Computed values

WN2 (Fd-3m) (+1.5% uniaxial strain along [001]) was studied in PBEsol, where its total energy per atom referenced to zero strain equals 1.046 meV per atom and its applied uniaxial stress (σ > 0 for tension) equals 0.901 GPa.
Mn6AgZnN2 (P4/mmm) (+0.8% uniaxial strain along [100]) was studied in MACE-MPA-0 (machine-learned potential), where its total energy per atom referenced to zero strain equals 0.383 meV per atom and its applied uniaxial stress (σ > 0 for tension) equals 1.292 GPa.
ZnK₄P₂ (R3̄m) ((0001) plane strained biaxially by +1%, remaining dimensions unchanged) was studied in revPBE, where its total energy per atom referenced to zero strain equals 1.134 meV per atom and its mean biaxial stress (tension positive) equals 0.489 GPa.
A 2D form of Hf₃S₅Te (in-plane εxx = εyy = +3%) was studied in PBE (remark: doubtful), where its total energy per atom referenced to zero strain equals 17.21 meV per atom.